Simulation summary

Formula & Space group & Theory & Volume [Å³ per atom] \\
\hline
CsYCdN$_2$ & P222, #16 & DFT-PBEsol & 25 \\
LaPd$_2$P$_2$ & Fmmm, #69 & SevenNet-0 (machine-learned potential) & 18 \\